{"compound": "anion-site S-doped P21/c monoclinic HfO2 at 1.56% of anion sites", "system": "unstrained Hf32O63S supercell", "method": "HSE06 on r2SCAN+rVV10 geometries", "remark": "not checked against measurements", "calculated band-gap energy (counting any defect levels) [eV]": 4.8}
{"compound": "a bilayer of GaSe-type GaInS2 (S-In-Ga-S from the bottom) on ZrS2 in AbC AbbA stacking", "system": "sites lettered from the bottom, anions in capitals, strained to a common lattice", "method": "HSE06 on r2SCAN+rVV10 geometries", "remark": "not checked against measurements", "calculated band-gap energy [eV]": 1.9}
{"compound": "perovskite CaTiO3 with 2 K on the Ca site and 2 Nb on the Ti site in 8 formula units", "system": "one SQS cell, zero stress, Cc symmetry", "method": "DD-PBE0 on r2SCAN+rVV10 geometries", "remark": "not checked against measurements", "calculated band-gap energy [eV]": 3.8}
{"compound": "antipolar orthorhombic (Pbca) Hf0.5Zr0.5O2 with Ba on 6.25% of the cation sites and Nb on 12.5% of the cation sites", "system": "stress-free, one quasi-random Hf13Zr13Nb4Ba2O64 cell", "method": "HSE06 on r2SCAN+rVV10 geometries", "remark": "not checked against measurements", "calculated band-gap energy (counting any defect levels) [eV]": 3.9}